Computed values

HSE06 run on orthorhombic MgTlSb (Pnma) finished: theoretical bandgap energy = 0.61 eV
r²SCAN+rVV10 run on monoclinic C₁₈H₁₄Cl₂N₂Pt (C2/c) finished: number of 2p electrons per carbon atom in filled states = 2.8, centre of gravity of the occupied C 2p states with respect to the top of the valence band = -5.33 eV, number of 3p electrons per chlorine atom in filled states = 5.5, centre of gravity of the occupied Cl 3p states with respect to the top of the valence band = -2.23 eV
r²SCAN+rVV10 shifted to the HSE06 gap run on monoclinic PbHgIn₂I₄ (C2/m) finished: n∞ = 2.88, high-frequency dielectric constant = 8.30, refractive index at a wavelength of 589 nm = 3.54, optical anisotropy Δn in the long-wavelength limit = 0.365, birefringence at 589 nm = 0.887, direct absorption onset at α = 1 μm⁻¹ = 1.90 eV
r²SCAN+rVV10 run on triclinic C₈H₉NO₉Zn (P1̄) finished: stiffness coefficient c44 = 20.9 GPa, stiffness coefficient c55 = 6.8 GPa, stiffness coefficient c66 = 13.2 GPa, stiffness coefficient c14 = -3.5 GPa, stiffness coefficient c15 = 1.8 GPa, stiffness coefficient c16 = 2.0 GPa